Relaxed structures from a DFT study of a vacancy of Si next to interstitial F in SiC (P63mc)

They can include metastable forms and reference structures, such as a clean host or a free molecule. Learned potentials proposed many of the starting structures, and made any amorphous part.

A periodic cell (C200FSi199, net moment 1 μB), relaxed in HSE06:
400
Lattice="15.3642 0 0 -7.6821 13.3058 0 0 0 20.1129" pbc="T T T"
Si 0.001 0.001 -0.001
Si 6.144 0.001 -0.001
Si 9.218 0 -0.001
Si 12.291 0 -0.001
Si 3.073 5.319 -0.001
Si 1.536 7.983 -0.001
Si 4.609 7.983 -0.001
Si 0 10.645 -0.001
Si 3.073 10.644 -0.001
Si 6.146 10.645 -0.001
C 1.306 2.79 1.778
C 4.839 2.79 1.778
C -4.609 13.052 1.779
C 6.149 -0.001 1.888
C 15.36 -0.001 1.888
C 7.708 2.661 1.884
C 10.755 2.662 1.884
C 13.801 2.661 1.884
C -0.013 5.342 1.884
C 3.073 5.323 1.889
C 6.158 5.342 1.884
C 9.221 5.324 1.884
C 12.289 5.324 1.884
C -4.609 7.982 1.884
C -1.538 7.984 1.884
C 1.537 7.985 1.886
C 4.609 7.985 1.886
C 7.683 7.984 1.884
C -3.062 10.626 1.884
C 0.002 10.644 1.886
C 3.073 10.644 1.886
C 6.143 10.644 1.886
C 9.208 10.626 1.884
C 1.538 13.304 1.886
C 4.607 13.304 1.886
Si -0.025 1.77 2.516
Si 6.17 1.77 2.516
Si 9.229 1.773 2.513
Si 12.281 1.773 2.513
Si -1.54 4.437 2.511
Si 7.685 4.437 2.511
Si 10.755 4.436 2.512
Si 1.53 4.455 2.517
Si 4.616 4.455 2.517
Si -3.074 7.097 2.512
Si -0.004 7.105 2.514
Si 3.073 7.098 2.515
Si 6.15 7.105 2.514
Si 9.219 7.097 2.512
Si -4.609 9.756 2.511
Si -1.531 9.751 2.514
Si 1.538 9.758 2.514
Si 4.608 9.758 2.514
Si 7.677 9.751 2.514
Si -6.162 12.406 2.517
Si -3.057 12.406 2.517
Si 0.003 12.417 2.515
Si 3.073 12.417 2.514
Si 6.142 12.417 2.515
F 3.073 1.765 3.154
C -0.001 1.775 4.409
C 6.146 1.775 4.409
C 9.22 1.773 4.407
C 12.289 1.773 4.407
C -1.537 4.436 4.406
C 1.536 4.435 4.409
C 4.61 4.435 4.409
C 7.683 4.436 4.406
C 10.755 4.435 4.406
C -3.073 7.097 4.405
C 0 7.098 4.407
C 3.073 7.096 4.408
C 6.146 7.098 4.407
C 9.218 7.097 4.405
C -4.61 9.757 4.406
C -1.535 9.757 4.407
C 1.537 9.758 4.407
C 4.609 9.758 4.407
C 7.68 9.757 4.407
C -6.145 12.42 4.41
C -3.074 12.42 4.41
C 0 12.419 4.408
C 3.073 12.418 4.407
C 6.146 12.419 4.408
C 3.073 1.774 4.583
Si -0.001 0 5.031
Si 6.146 0 5.031
Si 9.219 0 5.028
Si 12.29 0 5.028
Si 7.686 2.663 5.028
Si 10.755 2.662 5.028
Si 13.823 2.663 5.028
Si -3.074 5.323 5.027
Si -0.004 5.325 5.028
Si 3.073 5.322 5.031
Si 6.149 5.325 5.028
Si 9.219 5.323 5.027
Si -4.61 7.983 5.026
Si -1.537 7.983 5.028
Si 1.536 7.984 5.028
Si 4.609 7.984 5.028
Si 7.682 7.983 5.028
Si -3.072 10.641 5.028
Si 0 10.644 5.028
Si 3.073 10.645 5.028
Si 6.145 10.644 5.028
Si 9.218 10.641 5.028
Si 1.499 2.682 5.075
Si 4.646 2.682 5.075
Si -4.61 13.264 5.077
C 0 0 6.918
C 6.145 0 6.918
C 9.218 0 6.915
C 12.291 0 6.915
C -1.538 2.662 6.916
C 1.529 2.665 6.946
C 4.617 2.665 6.946
C 7.683 2.662 6.916
C 10.755 2.661 6.915
C -3.073 5.323 6.914
C -0.001 5.323 6.916
C 3.073 5.322 6.918
C 6.146 5.323 6.916
C 9.219 5.323 6.914
C -4.609 7.984 6.914
C -1.537 7.984 6.914
C 1.536 7.984 6.915
C 4.609 7.984 6.915
C 7.682 7.984 6.914
C -6.146 10.644 6.916
C -3.073 10.644 6.916
C 0 10.645 6.915
C 3.073 10.645 6.914
C 6.145 10.645 6.915
C -4.61 13.297 6.947
Si 7.683 0.887 7.545
Si 10.755 0.887 7.543
Si 13.826 0.887 7.545
Si 9.22 3.549 7.543
Si 12.29 3.549 7.543
Si -1.538 6.21 7.543
Si 1.535 6.21 7.545
Si 4.61 6.21 7.545
Si 7.683 6.21 7.543
Si 10.755 6.21 7.542
Si -3.073 8.869 7.543
Si 0 8.871 7.543
Si 3.073 8.871 7.543
Si 6.145 8.871 7.543
Si 9.218 8.869 7.543
Si -1.536 11.53 7.545
Si 1.536 11.532 7.543
Si 4.609 11.532 7.543
Si 7.681 11.53 7.545
Si 1.532 0.885 7.558
Si 4.614 0.885 7.558
Si -0.009 3.553 7.558
Si 3.073 3.553 7.558
Si 6.154 3.553 7.558
Si -4.609 11.522 7.558
C 1.535 0.886 9.445
C 4.61 0.886 9.445
C 7.682 0.887 9.436
C 10.755 0.887 9.435
C 13.827 0.887 9.436
C 3.073 3.549 9.444
C 9.219 3.549 9.435
C 12.291 3.549 9.435
C -0.004 3.551 9.444
C 6.149 3.551 9.444
C -1.537 6.21 9.435
C 1.536 6.209 9.436
C 4.609 6.209 9.436
C 7.682 6.21 9.435
C 10.755 6.21 9.434
C -3.073 8.87 9.435
C 0 8.871 9.435
C 3.073 8.871 9.435
C 6.145 8.871 9.435
C 9.218 8.87 9.435
C -4.609 11.527 9.444
C -1.537 11.531 9.436
C 1.536 11.532 9.435
C 4.609 11.532 9.435
C 7.682 11.531 9.436
Si 6.147 -0.001 10.06
Si 9.219 0 10.056
Si 12.291 0 10.056
Si 15.362 -0.001 10.06
Si 1.534 2.662 10.062
Si 4.611 2.662 10.062
Si 7.685 2.661 10.06
Si 10.755 2.661 10.056
Si 13.825 2.661 10.06
Si -3.074 5.323 10.056
Si -0.002 5.325 10.06
Si 3.073 5.325 10.06
Si 6.147 5.325 10.06
Si 9.219 5.323 10.056
Si -4.609 7.983 10.056
Si -1.537 7.984 10.056
Si 1.536 7.984 10.056
Si 4.609 7.984 10.056
Si 7.682 7.984 10.056
Si -3.072 10.642 10.06
Si 0 10.644 10.056
Si 3.073 10.645 10.056
Si 6.145 10.644 10.056
Si 9.217 10.642 10.06
Si -4.61 13.304 10.062
C 3.073 -0.001 11.945
C 6.147 -0.001 11.944
C 9.219 -0.001 11.942
C 12.291 -0.001 11.942
C 15.363 -0.001 11.944
C 1.535 2.662 11.945
C 4.61 2.662 11.945
C 7.683 2.661 11.944
C 10.755 2.661 11.941
C 13.826 2.661 11.944
C -3.073 5.323 11.941
C -0.001 5.324 11.944
C 3.073 5.324 11.944
C 6.146 5.324 11.944
C 9.219 5.323 11.941
C -4.609 7.983 11.941
C -1.537 7.984 11.941
C 1.536 7.984 11.942
C 4.609 7.984 11.942
C 7.682 7.984 11.941
C -3.072 10.644 11.944
C 0.001 10.644 11.942
C 3.073 10.645 11.942
C 6.145 10.644 11.942
C 9.217 10.644 11.944
Si -0.001 1.774 12.571
Si 3.073 1.774 12.572
Si 6.147 1.774 12.571
Si 9.22 1.773 12.571
Si 12.29 1.773 12.571
Si -1.537 4.436 12.571
Si 1.536 4.437 12.571
Si 4.609 4.437 12.571
Si 7.683 4.436 12.571
Si 10.755 4.435 12.57
Si -3.073 7.097 12.57
Si 0 7.098 12.571
Si 3.073 7.098 12.571
Si 6.145 7.098 12.571
Si 9.218 7.097 12.57
Si -4.609 9.757 12.571
Si -1.535 9.757 12.571
Si 1.537 9.758 12.571
Si 4.609 9.758 12.571
Si 7.681 9.757 12.571
Si -6.147 12.418 12.571
Si -3.072 12.418 12.571
Si 0.001 12.418 12.571
Si 3.073 12.418 12.571
Si 6.144 12.418 12.571
C -0.001 1.774 14.461
C 3.073 1.774 14.461
C 6.146 1.774 14.461
C 9.22 1.773 14.46
C 12.29 1.773 14.46
C -1.537 4.436 14.461
C 1.536 4.436 14.461
C 4.609 4.436 14.461
C 7.682 4.436 14.461
C 10.755 4.435 14.461
C -3.073 7.097 14.461
C 0 7.098 14.461
C 3.073 7.098 14.462
C 6.145 7.098 14.461
C 9.218 7.097 14.461
C -4.609 9.757 14.461
C -1.535 9.757 14.461
C 1.537 9.758 14.463
C 4.609 9.758 14.463
C 7.68 9.757 14.461
C -6.147 12.418 14.461
C -3.072 12.418 14.461
C 0.001 12.418 14.462
C 3.073 12.418 14.463
C 6.144 12.418 14.462
Si 3.073 -0.001 15.08
Si 6.147 -0.001 15.082
Si 9.219 0 15.084
Si 12.291 0 15.084
Si 15.363 -0.001 15.082
Si 1.536 2.662 15.08
Si 4.61 2.662 15.08
Si 7.684 2.66 15.08
Si 10.755 2.661 15.083
Si 13.825 2.66 15.08
Si -3.073 5.322 15.082
Si 0 5.325 15.08
Si 3.073 5.324 15.082
Si 6.146 5.325 15.08
Si 9.219 5.322 15.082
Si -4.609 7.983 15.082
Si -1.536 7.984 15.083
Si 1.536 7.984 15.084
Si 4.609 7.984 15.084
Si 7.681 7.984 15.083
Si -3.071 10.643 15.08
Si 0 10.644 15.084
Si 3.073 10.645 15.084
Si 6.145 10.644 15.084
Si 9.216 10.643 15.08
C 6.147 -0.001 16.966
C 9.219 0 16.97
C 12.291 0 16.97
C 15.362 -0.001 16.966
C 1.534 2.662 16.963
C 4.611 2.662 16.963
C 7.686 2.66 16.962
C 10.755 2.661 16.968
C 13.824 2.66 16.962
C -3.073 5.323 16.968
C -0.001 5.326 16.963
C 3.073 5.324 16.967
C 6.146 5.326 16.963
C 9.219 5.323 16.968
C -4.609 7.983 16.968
C -1.536 7.984 16.968
C 1.536 7.984 16.97
C 4.609 7.984 16.97
C 7.682 7.984 16.968
C -3.07 10.642 16.963
C 0 10.644 16.97
C 3.073 10.645 16.97
C 6.145 10.644 16.97
C 9.215 10.642 16.963
C -4.609 13.304 16.963
Si 1.534 0.886 17.588
Si 4.611 0.886 17.589
Si 7.682 0.887 17.597
Si 10.755 0.887 17.599
Si 13.827 0.887 17.597
Si 3.073 3.549 17.59
Si 9.219 3.548 17.596
Si 12.29 3.548 17.596
Si -0.007 3.552 17.584
Si 6.153 3.552 17.584
Si -1.537 6.21 17.596
Si 1.536 6.209 17.598
Si 4.609 6.209 17.598
Si 7.683 6.21 17.596
Si 10.755 6.21 17.597
Si -3.073 8.87 17.596
Si 0 8.87 17.599
Si 3.073 8.87 17.599
Si 6.145 8.87 17.599
Si 9.218 8.87 17.596
Si -4.609 11.524 17.584
Si -1.537 11.531 17.597
Si 1.536 11.532 17.599
Si 4.609 11.532 17.599
Si 7.682 11.531 17.597
C 1.534 0.886 19.478
C 4.611 0.886 19.478
C 7.682 0.887 19.49
C 10.755 0.887 19.491
C 13.828 0.887 19.49
C 3.073 3.549 19.48
C 9.221 3.549 19.487
C 12.289 3.549 19.487
C -0.015 3.556 19.465
C 6.16 3.556 19.465
C -1.538 6.211 19.487
C 1.536 6.208 19.49
C 4.609 6.208 19.49
C 7.683 6.211 19.487
C 10.755 6.21 19.488
C -3.072 8.869 19.487
C 0 8.87 19.491
C 3.073 8.87 19.491
C 6.145 8.87 19.491
C 9.218 8.869 19.487
C -4.609 11.517 19.465
C -1.537 11.532 19.49
C 1.536 11.532 19.491
C 4.609 11.532 19.491
C 7.682 11.532 19.49
Si 1.531 2.663 20.076
Si 4.615 2.663 20.076
Si 7.685 2.663 20.109
Si 10.755 2.662 20.11
Si 13.825 2.663 20.109
Si -3.074 5.323 20.109
Si -0.003 5.323 20.109
Si 6.148 5.323 20.109
Si 9.219 5.323 20.109
Si -4.609 7.984 20.109
Si -1.537 7.983 20.11
Si 7.683 7.983 20.11
Si -6.145 10.643 20.109
Si -3.074 10.643 20.109
Si -4.609 13.303 20.074

A periodic cell (C200FSi199, charge -1, net moment 2 μB), relaxed in HSE06:
400
Lattice="15.3642 0 0 -7.6821 13.3058 0 0 0 20.1129" pbc="T T T"
Si 0.005 0 0.004
Si 6.14 0 0.004
Si 9.216 0 0.001
Si 12.293 0 0.001
Si -1.533 2.662 0.003
Si 1.537 2.668 0.012
Si 4.608 2.668 0.012
Si 7.677 2.662 0.003
Si 10.755 2.66 0
Si -3.072 5.318 -0.001
Si 0 5.317 0.005
Si 3.072 5.318 0.009
Si 6.144 5.317 0.005
Si 9.216 5.318 -0.001
Si -1.535 7.977 -0.001
Si 1.536 7.981 0.002
Si 4.609 7.981 0.002
Si 7.68 7.977 -0.001
Si -0.001 10.643 0
Si 3.072 10.644 0
Si 6.146 10.643 0
C 1.346 2.791 1.82
C 4.798 2.791 1.821
C -4.61 13.105 1.81
C 9.219 -0.001 1.886
C 12.29 -0.001 1.886
C 7.701 2.656 1.888
C 10.755 2.66 1.885
C 13.808 2.656 1.888
C -0.009 5.35 1.889
C 3.072 5.337 1.89
C 6.154 5.35 1.889
C 9.218 5.319 1.884
C 12.291 5.319 1.884
C -1.538 7.982 1.883
C 1.536 7.991 1.887
C 4.609 7.991 1.887
C 7.682 7.982 1.883
C 10.755 7.973 1.882
C -3.065 10.608 1.877
C -0.001 10.645 1.886
C 3.072 10.647 1.886
C 6.145 10.645 1.886
C 9.209 10.608 1.877
C -7.679 13.304 1.888
C -1.541 13.304 1.888
F 3.072 1.139 2.272
Si 0.008 1.784 2.52
Si 6.137 1.784 2.52
Si 9.222 1.776 2.514
Si 12.287 1.776 2.514
Si -1.53 4.434 2.511
Si 1.538 4.444 2.521
Si 4.606 4.444 2.521
Si 7.675 4.434 2.511
Si 10.755 4.433 2.512
Si -3.071 7.091 2.512
Si -0.003 7.103 2.514
Si 3.072 7.1 2.515
Si 6.148 7.103 2.514
Si 9.216 7.091 2.512
Si -4.61 9.742 2.512
Si -1.531 9.744 2.512
Si 7.676 9.744 2.512
Si 1.536 9.76 2.514
Si 4.608 9.76 2.514
Si -6.178 12.364 2.515
Si -3.041 12.364 2.515
Si -0.002 12.422 2.515
Si 3.072 12.42 2.514
Si 6.147 12.422 2.515
C -0.005 1.778 4.411
C 6.15 1.778 4.411
C 9.22 1.776 4.408
C 12.289 1.776 4.408
C -1.537 4.438 4.407
C 7.681 4.438 4.407
C 10.755 4.436 4.406
C 1.532 4.451 4.413
C 4.613 4.451 4.413
C -3.073 7.097 4.406
C -0.002 7.104 4.408
C 3.072 7.103 4.409
C 6.147 7.104 4.408
C 9.218 7.097 4.406
C -4.61 9.756 4.405
C -1.538 9.759 4.406
C 1.536 9.762 4.407
C 4.609 9.762 4.407
C 7.682 9.759 4.406
C -6.146 12.417 4.401
C -3.074 12.417 4.401
C -0.001 12.421 4.407
C 3.072 12.421 4.407
C 6.146 12.421 4.407
C 3.072 1.793 4.644
Si 0.003 0.008 5.024
Si 3.072 0.012 5.029
Si 6.142 0.008 5.024
Si 9.217 0.003 5.026
Si 12.292 0.003 5.026
Si -1.535 2.663 5.026
Si 1.536 2.672 5.022
Si 4.608 2.672 5.022
Si 7.68 2.663 5.026
Si 10.755 2.662 5.027
Si -3.072 5.322 5.025
Si 0.001 5.326 5.027
Si 3.072 5.324 5.027
Si 6.144 5.326 5.027
Si 9.217 5.322 5.025
Si -4.61 7.983 5.026
Si -1.537 7.985 5.027
Si 1.536 7.986 5.027
Si 4.609 7.986 5.027
Si 7.682 7.985 5.027
Si -6.145 10.647 5.027
Si -3.075 10.647 5.027
Si -0.001 10.648 5.026
Si 3.072 10.647 5.027
Si 6.146 10.648 5.026
C 0.001 0.002 6.913
C 6.144 0.002 6.913
C 9.218 0.002 6.914
C 12.291 0.002 6.914
C -1.54 2.665 6.916
C 1.52 2.674 6.932
C 4.625 2.674 6.932
C 7.685 2.665 6.916
C 10.755 2.663 6.915
C -3.074 5.324 6.914
C -0.004 5.327 6.917
C 3.072 5.326 6.917
C 6.149 5.327 6.917
C 9.219 5.324 6.914
C -4.61 7.984 6.914
C -1.538 7.986 6.915
C 1.535 7.986 6.915
C 4.609 7.986 6.915
C 7.683 7.986 6.915
C -6.146 10.644 6.915
C -3.074 10.644 6.915
C -0.001 10.647 6.914
C 3.072 10.647 6.914
C 6.146 10.647 6.914
C -4.61 13.292 6.93
Si 1.539 0.894 7.539
Si 4.606 0.894 7.539
Si 7.68 0.89 7.54
Si 10.755 0.889 7.541
Si 13.829 0.89 7.54
Si 3.072 3.547 7.539
Si 9.218 3.549 7.542
Si 12.291 3.549 7.542
Si -1.537 6.212 7.542
Si 1.536 6.21 7.542
Si 4.609 6.21 7.542
Si 7.682 6.211 7.542
Si 10.755 6.21 7.541
Si -3.073 8.872 7.541
Si -0.001 8.872 7.541
Si 3.072 8.872 7.541
Si 6.146 8.872 7.541
Si 9.218 8.872 7.541
Si -4.61 11.53 7.549
Si -1.539 11.535 7.54
Si 1.535 11.534 7.541
Si 4.609 11.534 7.541
Si 7.683 11.535 7.54
Si -0.005 3.554 7.55
Si 6.15 3.554 7.55
C 1.536 0.888 9.436
C 4.609 0.888 9.436
C 7.682 0.888 9.435
C 10.755 0.888 9.434
C 13.827 0.888 9.435
C 9.219 3.55 9.435
C 12.29 3.55 9.435
C -0.006 3.553 9.443
C 3.072 3.551 9.437
C 6.151 3.553 9.443
C -1.538 6.211 9.436
C 1.535 6.211 9.436
C 4.61 6.211 9.436
C 7.683 6.211 9.436
C 10.755 6.21 9.434
C -3.073 8.871 9.435
C -0.001 8.872 9.434
C 3.072 8.872 9.435
C 6.146 8.872 9.434
C 9.218 8.871 9.435
C -4.61 11.528 9.441
C -1.537 11.533 9.434
C 1.536 11.533 9.434
C 4.609 11.533 9.434
C 7.682 11.533 9.434
Si 0.001 0.002 10.054
Si 3.072 0.001 10.053
Si 6.144 0.002 10.054
Si 9.217 0.001 10.054
Si 12.292 0.001 10.054
Si -1.538 2.663 10.057
Si 1.535 2.663 10.054
Si 4.61 2.663 10.054
Si 7.683 2.663 10.057
Si 10.755 2.662 10.055
Si -3.074 5.323 10.055
Si -0.002 5.324 10.057
Si 3.072 5.323 10.054
Si 6.147 5.324 10.057
Si 9.218 5.323 10.055
Si -4.61 7.984 10.054
Si -1.537 7.984 10.054
Si 1.536 7.984 10.054
Si 4.609 7.984 10.054
Si 7.682 7.984 10.054
Si -6.146 10.645 10.056
Si -3.073 10.645 10.056
Si -0.001 10.646 10.054
Si 3.072 10.646 10.054
Si 6.146 10.646 10.054
C -0.001 0 11.941
C 3.072 0 11.941
C 6.146 0 11.941
C 9.218 0 11.941
C 12.291 0 11.941
C 1.536 2.662 11.942
C 4.609 2.662 11.942
C 7.683 2.661 11.943
C 10.755 2.661 11.941
C 13.826 2.661 11.943
C -3.073 5.322 11.941
C -0.001 5.324 11.943
C 3.072 5.323 11.942
C 6.145 5.324 11.943
C 9.218 5.322 11.941
C -4.61 7.983 11.941
C -1.537 7.984 11.941
C 1.536 7.984 11.941
C 4.609 7.984 11.941
C 7.681 7.984 11.941
C -3.072 10.644 11.943
C 0 10.645 11.941
C 3.072 10.645 11.941
C 6.145 10.645 11.941
C 9.217 10.644 11.943
Si 0 1.774 12.57
Si 3.072 1.774 12.57
Si 6.145 1.774 12.57
Si 9.219 1.773 12.57
Si 12.29 1.773 12.57
Si -1.537 4.435 12.57
Si 1.536 4.435 12.57
Si 4.608 4.435 12.57
Si 7.682 4.435 12.57
Si 10.755 4.435 12.57
Si -3.073 7.096 12.569
Si 0 7.097 12.57
Si 3.072 7.097 12.57
Si 6.145 7.097 12.57
Si 9.218 7.096 12.569
Si -4.61 9.757 12.569
Si -1.536 9.757 12.569
Si 1.536 9.758 12.57
Si 4.609 9.758 12.57
Si 7.68 9.757 12.569
Si -6.146 12.419 12.57
Si -3.073 12.419 12.57
Si -0.001 12.419 12.57
Si 3.072 12.419 12.57
Si 6.145 12.419 12.57
C 0 1.773 14.461
C 3.072 1.773 14.461
C 6.145 1.773 14.461
C 9.219 1.772 14.461
C 12.29 1.772 14.461
C -1.537 4.434 14.461
C 1.536 4.435 14.461
C 4.608 4.435 14.461
C 7.681 4.434 14.461
C 10.755 4.434 14.461
C -3.073 7.095 14.461
C 0.001 7.097 14.46
C 3.072 7.096 14.462
C 6.144 7.097 14.46
C 9.217 7.095 14.461
C -4.61 9.756 14.46
C -1.535 9.756 14.459
C 1.536 9.757 14.462
C 4.608 9.757 14.462
C 7.68 9.756 14.459
C -6.146 12.417 14.461
C -3.073 12.417 14.461
C 0 12.418 14.462
C 3.072 12.418 14.462
C 6.145 12.418 14.462
Si 0 -0.001 15.084
Si 3.072 -0.001 15.084
Si 6.145 -0.001 15.084
Si 9.218 -0.001 15.085
Si 12.291 -0.001 15.085
Si 1.537 2.66 15.084
Si 4.608 2.66 15.084
Si 7.682 2.659 15.082
Si 10.755 2.66 15.084
Si 13.827 2.659 15.082
Si -3.073 5.321 15.083
Si 0 5.322 15.082
Si 3.072 5.321 15.085
Si 6.144 5.322 15.082
Si 9.218 5.321 15.083
Si -1.536 7.982 15.082
Si 1.536 7.983 15.085
Si 4.608 7.983 15.085
Si 7.68 7.982 15.082
Si 10.755 7.981 15.082
Si -3.071 10.642 15.079
Si 0 10.644 15.084
Si 3.072 10.644 15.085
Si 6.145 10.644 15.084
Si 9.216 10.642 15.079
C 1.536 2.661 16.967
C 4.609 2.661 16.967
C 7.684 2.658 16.964
C 10.755 2.659 16.968
C 13.825 2.658 16.964
C -3.073 5.32 16.967
C 0 5.324 16.963
C 3.072 5.322 16.968
C 6.145 5.324 16.963
C 9.218 5.32 16.967
C -1.535 7.98 16.967
C 1.536 7.982 16.97
C 4.608 7.982 16.97
C 7.68 7.98 16.967
C 10.755 7.979 16.966
C -3.069 10.638 16.961
C 0 10.643 16.969
C 3.072 10.644 16.97
C 6.145 10.643 16.969
C 9.214 10.638 16.961
C -7.682 13.304 16.969
C -4.61 13.301 16.969
C -1.537 13.304 16.969
C 1.536 13.304 16.97
C 4.609 13.304 16.97
Si 1.535 0.889 17.601
Si 4.609 0.889 17.601
Si 7.68 0.887 17.601
Si 10.755 0.886 17.6
Si 13.829 0.887 17.601
Si -0.004 3.549 17.594
Si 3.072 3.548 17.604
Si 6.149 3.549 17.594
Si 9.217 3.545 17.599
Si 12.292 3.545 17.599
Si -1.535 6.206 17.599
Si 1.536 6.207 17.602
Si 4.609 6.207 17.602
Si 7.68 6.206 17.599
Si 10.755 6.205 17.598
Si -3.072 8.864 17.594
Si 0 8.868 17.6
Si 3.072 8.869 17.601
Si 6.145 8.868 17.6
Si 9.217 8.864 17.594
Si -4.61 11.517 17.581
Si -1.538 11.53 17.598
Si 1.536 11.531 17.6
Si 4.609 11.531 17.6
Si 7.682 11.53 17.598
C 1.54 0.884 19.492
C 4.604 0.884 19.492
C 7.679 0.885 19.491
C 10.755 0.885 19.491
C 13.83 0.885 19.491
C 3.072 3.549 19.489
C 9.219 3.545 19.488
C 12.29 3.545 19.488
C -0.009 3.551 19.469
C 6.154 3.551 19.469
C -1.537 6.206 19.488
C 1.536 6.209 19.491
C 4.609 6.209 19.491
C 7.681 6.206 19.488
C 10.754 6.203 19.488
C -3.072 8.859 19.484
C -0.001 8.869 19.49
C 3.072 8.87 19.491
C 6.145 8.869 19.49
C 9.216 8.859 19.484
C -4.61 11.494 19.461
C -1.539 11.528 19.489
C 1.535 11.531 19.491
C 4.609 11.531 19.491
C 7.684 11.528 19.489
Si 10.755 7.975 20.109
Si -3.07 10.629 20.104
Si 9.215 10.629 20.104
Si -4.61 13.264 20.054
